crystal & symmetry & theory & remark & result \\
\hline
orthorhombic As$_4$HfLa$_3$ & Cmmm & r2SCAN+rVV10 & - & unscreened Drude plasma frequency ħω_p 3.49 eV; energy of the lowest-lying plasmon 0.93 eV; transparency window width above the plasmon energy 0.16 eV; absorptance averaged over the solar spectrum in the opaque limit 62 %; fraction of daylight transmitted by a 10-nm-thick film 38 %; hyperbolic window width 0.00 eV \\
orthorhombic FeO$_3$S & Pnma & r2SCAN+U & - & ΔH$_f$ -1.42 eV/atom \\
monoclinic I$_6$O$_{18}$Pr$_2$ & P2$_1$/c & r2SCAN & - & energy spacing of the two uppermost valence bands 0.00 eV \\
monoclinic Mg$_2$NiO$_8$Ta$_2$ & C2/c & r2SCAN+U & - & hole effective mass along the c axis 1.7 m0; m$_h$* along b 5.4 m0; hole effective mass along [100] 14 m0 \\
Sc2AlMoO6 & R3 & r2SCAN+U & - & ΔH$_f$ -3.25 eV/atom \\
orthorhombic Au$_5$GaMn & Cmcm & r2SCAN & - & calculated bandgap energy 0.00 eV \\
orthorhombic ordered Sr$_{0.5}$Ca$_{0.5}$Pt$_5$ & Pmmm & r2SCAN & - & plasma energy 4.78 eV; root mean square (RMS) electron velocity on the Fermi surface 5.59 ×10⁵ m/s; λ × ρ$_0$ 12.8 ×10⁻¹⁶ Ω m²; lowest free-carrier plasma energy 4.41 eV; maximum plasma energy ħω_p 5.40 eV; ρ × λ (best axis) 9.46 ×10⁻¹⁶ Ω m² \\
cubic CuLa$_2$Ru & Fm$\bar{3}$m & r2SCAN & - & mean net atomic charge of La from Bader analysis 1.21 e; mean net atomic charge of Ru from Bader analysis -1.58 e; mean net atomic charge of Cu from Bader analysis -0.83 e \\
K3MgPu2O9 & P-3m1 & HSE06 & - & calculated bandgap energy 2.26 eV \\
tetragonal F$_2$I$_2$K$_2$Pb & I4/mmm & HSE06 & - & calculated bandgap energy 3.90 eV \\
orthorhombic AgAu$_2$ & Cmcm & r2SCAN & - & ΔH$_f$ -0.06 eV/atom \\
tetragonal B$_2$Ce$_3$N$_3$Ni$_2$ & I4/mmm & r2SCAN & - & color coordinate L* 69; colour parameter a* -1; b* (CIELAB color) 2; metric chroma C*$_{ab}$ 3 \\
Ca4Ni3C5 & C2/m & r2SCAN & - & DOS at E$_F$ 0.20 per eV per atom \\
tetragonal MnO$_8$Se$_2$Zn & I$\bar{4}$m2 & HSE06 & - & maximum magnitude of the atomic-sphere moment μ(Mn) 4.34 μ_B \\
K2IrF6 & P-3m1 & r2SCAN & - & closest Ir–F contact distance 1.95 Å; closest K–F contact distance 2.79 Å \\
rhombohedral AgSnTe$_2$ & R$\bar{3}$m & r2SCAN+rVV10 & - & Te 5s-band center vs. E$_F$ (occupied states) -11.33 eV; Te 5p PDOS per atom integrated over occupied states 4.4; Te 5p-band center vs. E$_F$ (occupied states) -2.88 eV \\
rhombohedral CuRu$_2$Sc$_4$Zn & R$\bar{3}$m & r2SCAN & - & Re(ε) at 633 nm 1.9; absorptive part ε$_2$ of the complex permittivity for 633 nm light 13 \\
Zr2Al3 & Fdd2 & r2SCAN & metallic, and in good metals electrons carry most of the heat & carrier thermal conductivity at room temperature according to the Wiedemann–Franz law 21 W/mK; K/G 1.53; longitudinal sound velocity v$_L$ 6.77 km/s; shear-wave speed c$_s$ 4.00 km/s; average acoustic velocity 4.44 km/s; Debye temperature 498 K; glass limit of κ$_{lat}$ 1.2 W/mK \\
Gd2(CN2)NCl & Cmmm & r2SCAN shifted to the HSE06 gap & - & long-wavelength refractive index 2.20; ε$_{inf}$ 4.83; refractive index at a wavelength of 589 nm 2.28; long-wavelength Δn 0.129; birefringence Δn at 589 nm 0.140; Abbe number (ν$_d$) 20 \\
orthorhombic Sn$_7$Y$_3$ & Cmmm & r2SCAN & - & DOS(E$_F$) (with SOC) 0.33 per eV per atom \\
hexagonal HfPtRh & P6$_3$/mmc & r2SCAN & - & mean net atomic charge of Hf from Bader analysis 1.85 e; mean net atomic charge of Rh from Bader analysis -0.88 e; mean net atomic charge of Pt from Bader analysis -0.96 e \\
Ba2PtSn3 & Pmm2 & r2SCAN & - & Sn 5p PDOS per atom integrated over occupied states 3.2; Sn 5p-band center vs. E$_F$ (occupied states) -2.32 eV \\
CaAlB3O7 & Cmme & r2SCAN & - & energy spacing of the two uppermost valence bands 0.06 eV \\
triclinic C$_{22}$H$_{12}$Br$_4$FeO$_2$S$_{16}$ & P1 & r2SCAN+rVV10 & - & Fe 3d PDOS per atom integrated over occupied states 6.1; Fe 3d-band center vs. E$_F$ (occupied states) -5.30 eV; H 1s PDOS per atom integrated over occupied states 0.6; H 1s-band center vs. E$_F$ (occupied states) -7.11 eV; C 2p PDOS per atom integrated over occupied states 2.5; C 2p-band center vs. E$_F$ (occupied states) -6.55 eV \\
rhombohedral NiPd$_3$Sb$_8$ & R$\bar{3}$ & r2SCAN & - & Sb 5p PDOS per atom integrated over occupied states 3.3; Sb 5p-band center vs. E$_F$ (occupied states) -3.08 eV \\
ScZn4Al & C2/m & r2SCAN & - & unscreened Drude plasma frequency ħω_p 5.91 eV; lowest of the three principal unscreened plasma energies 5.32 eV; energy of the lowest-lying plasmon 13.93 eV; quasi-static Q$_{LSPR}$ (−ε$_1$/ε$_2$) at 633 nm 0.13; absorptance averaged over the solar spectrum in the opaque limit 36 %; fraction of daylight transmitted by a 10-nm-thick film 18 % \\
C33H34BLiN2O6 & P1 & r2SCAN+rVV10 & - & electron density-of-states effective mass 10 m0; effective density of states for electrons at room temperature 7.9e+20 per cm³; CB1–CB2 separation 0.46 eV; hole effective mass 13 m0; hole DOS mass m$_{dh}$ 8.0 m0; effective density of states in the valence band at room temperature 5.6e+20 per cm³ \\
tetragonal Au$_2$BaGaZn & I$\bar{4}$m2 & r2SCAN & - & Ba 5p PDOS per atom integrated over occupied states 6.0; Ba 5p-band center vs. E$_F$ (occupied states) -13.66 eV; Au 5d PDOS per atom integrated over occupied states 9.7; Au 5d-band center vs. E$_F$ (occupied states) -4.83 eV; Zn 3d PDOS per atom integrated over occupied states 10; Zn 3d-band center vs. E$_F$ (occupied states) -7.56 eV \\
Pd6ZnSb & P4/mmm & r2SCAN & - & volume per atom 15.4 Å^3/atom \\
orthorhombic P$_2$Se$_6$Ti & Fdd2 & r2SCAN+rVV10 & - & compression modulus 13 GPa \\
orthorhombic Ni$_2$RhY$_6$ & Immm & r2SCAN & - & mean net atomic charge of Y from Bader analysis 1.10 e; mean net atomic charge of Ni from Bader analysis -1.87 e; mean net atomic charge of Rh from Bader analysis -2.85 e \\
monoclinic HgNpO$_8$Te$_2$ & C2/m & r2SCAN+rVV10 & - & CBM effective mass 4.70 m0 \\